Calculated properties

crystal  symmetry  case  theory  relaxation volume change ΔV<sub>rel</sub> on pairing [Å^3]  largest displacement among the host lattice atoms [Å]  Bader charge on B [e]  d<sub>min</sub>(B-Cu) [Å]  Bader charge on O [e]  d<sub>min</sub>(O-Cu) [Å]
Cu  Fm-3m, No. 225  B_i-O_i defect pair, 108-site supercell, 2.81 Å apart, sharing 2 host neighbours, B beside 6 Cu, O beside 6 Cu  r2SCAN meta-GGA  -0.3  0.25  -0.24  1.91  -1.14  1.94